Simulation summary

Compound & Functional & Free energy of segregation to grain boundaries [eV] & Segregation energy at the deepest site [eV] & Volume added per dissolved atom [Å³] \\
\hline
H solute in Cu at 400 K & DFT (r2SCAN) & -0.224 & -0.298 & 2.89 \\
Pb solute in Al at 550 K & DFT (r2SCAN) & -0.947 & -1.32 & 16.9 \\
Si solute in Cu at 650 K & DFT (r2SCAN) & -0.412 & -0.515 & 0.768 \\
Ru solute in Cu at 650 K & DFT (r2SCAN) & -0.176 & -0.251 & 3.06 \\
Pd solute in Cu at 650 K & DFT (r2SCAN) & -0.186 & -0.374 & 4.03 \\
Cu solute in Al at 700 K & DFT (r2SCAN) & -0.311 & -0.585 & -5.44 \\
Sn solute in Al at 600 K & DFT (r2SCAN) & -0.684 & -0.892 & 11.1 \\
K solute in Ni at 600 K & DFT (r2SCAN) & -1.94 & -2.02 & 13.1 \\
Ru in Pt at 650 K & DFT (r2SCAN) & 0.074 & -0.165 & -1.81 \\
Pd solute in Ni at 600 K & DFT (r2SCAN) & -0.395 & -0.669 & 5.12 \\
Au in Cu at 700 K & DFT (r2SCAN) & -0.309 & -0.631 & 7.04 \\
Au in Ag at 750 K & DFT (r2SCAN) & -0.083 & -0.073 & 0.170 \\
N solute in Ni at 550 K & DFT (r2SCAN) & -0.726 & -1.01 & 7.55 \\
Ir in Al at 600 K & DFT (r2SCAN) & -0.638 & -0.826 & -7.57 \\
W solute in Ag at 800 K & DFT (r2SCAN) & -0.023 & -0.082 & -0.340 \\